First-principles data

With r2SCAN, we obtain for Zr5Ge3 [Pnma] an incompressibility of 126 GPa.
With r2SCAN, we obtain for Ti3AsS3 [P63/m] an incompressibility of 71 GPa.
With r2SCAN, we obtain for GePBr [Pnma] an incompressibility of 18 GPa.
With r2SCAN+rVV10, we obtain for SnMnSb2 [I-42d] an incompressibility of 45 GPa.
With r2SCAN, we obtain for Ge3Te5 [P-3m1] an incompressibility of 24 GPa.
With r2SCAN, we obtain for PdCa7Sr8O16 [P-1] an incompressibility of 99 GPa.
Calculations on Ga2Pt2Mg3Na [P3m1] with PBEsol yield an incompressibility of 70 GPa.
With r2SCAN, we obtain for MgHfZr4N6 [C2/m] an incompressibility of 248 GPa.